Calculated properties

[SG4] ordered PbSe₀.₅Te₀.₅ (P3m1): elastic stiffness constant C11 = 45.23 GPa, elastic stiffness constant C12 = 48.61 GPa, elastic stiffness constant C13 = 10.05 GPa, elastic stiffness constant C33 = 58.86 GPa, elastic stiffness constant C44 = 8.09 GPa
[rev-vdW-DF2] TiNBr (R-3m), on the lattice of ZrNBr: elastic stiffness constant C11 = 76.34 GPa, elastic stiffness constant C12 = 12.92 GPa, elastic stiffness constant C33 = 0.59 GPa, elastic stiffness constant C44 = 4.90 GPa